Simulation summary

## In3NAsSb [Cm]
SevenNet-0 (machine-learned potential) results
energy per atom referenced to the Cm-ordered phase with 33% unlike pairs: 0.368 meV/atom